First-principles data

[HSE06] ThFeRa₂O₆ [Fm3̄m]: calculated E_g (one spin channel) = 3.56 eV
[r2SCAN] Mn₃B₄ [Immm]: J_s = 1.44 T, P(E_F) = 14 %
[r2SCAN] Pd4CuSb [Cmmm]: ρλ product along the least favorable axis = 11.7 ×10⁻¹⁶ Ω m²
[r2SCAN+rVV10] BeCs₂Se₂ [Cmmm]: E(VB) − E(VB−1) = 0.35 eV
[r2SCAN+rVV10] 1T-CrSe₂: bare plasma frequency ω_pl = 3.96 eV, root mean square (RMS) electron velocity on the Fermi surface = 4.97 ×10⁵ m/s, ρ_0 × λ = 16.2 ×10⁻¹⁶ Ω m², smallest principal plasma frequency = 3.24 eV, Drude plasma energy (maximum over directions) = 4.28 eV, product of resistivity and electron mean free path along the most favourable axis = 13.8 ×10⁻¹⁶ Ω m²
[r2SCAN] RuCaGe₃ [I4mm]: heat of formation = -0.40 eV atom⁻¹
[r2SCAN shifted to the HSE06 gap] GaAs: refractive index extrapolated to infinite wavelength = 3.26, ε_inf = 10.7, 589 nm refractive index = 3.75, direct-transition absorption onset at α = 1 × 10⁴ cm⁻¹ = 1.40 eV, calculated absorption onset relative to the band gap = 0.04 eV, direct-transition absorption onset at α = 10 × 10⁴ cm⁻¹ = 2.62 eV [lab value: refractive index = 3.6 (zincblende, single crystal, n0), electronic permittivity = 10.91]
[r2SCAN] Rh₂BaO₆ [P3̄1m]: ρλ product along the least favorable axis = 347 ×10⁻¹⁶ Ω m²
[r2SCAN+U] PuRbCs₂Cl₆ [P2₁/c]: barycentre of the filled part of the Pu 5f band referenced to the valence band edge E_v = -0.54 eV, Cl 3p orbital occupancy per atom = 5.6, barycentre of the filled part of the Cl 3p band referenced to the valence band edge E_v = -2.61 eV
[r2SCAN+rVV10] PbCsBr₃ [P4/mbm]: compression modulus = 22 GPa [lab value: PbCsBr3 (Pnma): bulk modulus = 15.5 GPa]
[r2SCAN] AuZr₂HfN [P4/mmm]: electronic density of states at the Fermi level N(E_F) = 0.53 per eV per atom
[r2SCAN+rVV10] Y₂O₂IBr [P4mm]: Y–O nearest-neighbor distance = 2.23 Å, Y–Br nearest-neighbor distance = 3.19 Å, Y–I nearest-neighbor distance = 3.34 Å